| Crystal | Space group | Functional | Result |
|---|---|---|---|
| TiCuB | Cmcm | PET-OMat-S (machine-learned potential) | compression modulus 179 GPa |
| Sc2MnMoO6 | R3 | DFT (r2SCAN) | total magnetic moment per atom 0.70 Bohr magnetons per atom |